The neutral point defect $\mathrm{Vac_{Hf}}$ (site 3 of 3) in Hf$_5$MoN$_6$ (space group P$\bar{6}$m2) (48-atom cell, from the pure elements) was studied in r²SCAN, where its energy of formation equals 1.81 eV. Within PBEsol, a neutral Li interstitial in Ga5Al2P7 (space group R3m) (42-atom cell, from the pure elements) is found to have an energy of formation of 0.53 eV. Within PBEsol, a neutral Se vacancy (site 6 of 6) in Cd4SSe3 (space group Pm) (32-atom cell, from the pure elements) is found to have an energy of formation of 2.74 eV. The neutral point defect $\mathrm{Ne_{i}}$ in Cd$_4$Hg$_2$S$_5$Se (space group P3m1) (36-atom cell, from the pure elements) was studied in optB86b-vdW (remark: doubtful: it includes the strain energy of another functional's geometry), where its energy of formation equals 0.60 eV. The neutral point defect $\mathrm{La_{Au}}$ in LaAuAl (space group Imm2) (24-atom cell, from the pure elements) was studied in r2SCAN+SOC (remark: doubtful: it includes the strain energy of another functional's geometry), where its energy of formation equals 2.84 eV. The neutral point defect $\mathrm{Li_{i}}$ in Si$_7$C$_5$ (space group Pm) (24-atom cell, C-rich) was studied in PBEsol, where its energy of formation equals 0.53 eV. Within LDA, the neutral point defect $\mathrm{Se_{Sb}}$ (site 1 of 2) in ordered KSbSe$_{0.5}$Te$_{1.5}$ (space group P1) (32-atom cell, from the pure elements) (remark: doubtful) is found to have an energy of formation of 1.00 eV. The neutral point defect $\mathrm{Vac_{N}}$ (next to 3 Al and 2 Sc) in ScAl$_2$N$_3$ (space group P$\bar{6}$m2) (48-atom cell, from the pure elements) was studied in PBEsol (remark: doubtful), where its energy of formation equals 4.64 eV.